Calculated properties

At the HSE06 on r2SCAN geometries level, cubic In$_{2}$O$_{3}$ (Ia-3) doped with 1.9×10²¹ cm⁻³ Bi (6.25% of the In sites) (periodically repeated neutral dopants, site with 6 O neighbors and point symmetry -3, r2SCAN lattice constants of the pristine host, no SOC) (remark: not checked against measurements; another form is close in energy, and other methods may prefer it) shows a theoretical Bi s gap-level centroid, E − E$_{VBM}$ of 1.22 eV, a theoretical bottom of the Bi s in-gap level, above E$_{VBM}$ of 1.20 eV, a theoretical upper band edge of the Bi s-derived gap state, measured from the VBM of 1.29 eV, a f$_{occ}$ of the Bi s in-gap level of 100 % and a Bi localization of the in-gap Bi-s level of 27 %.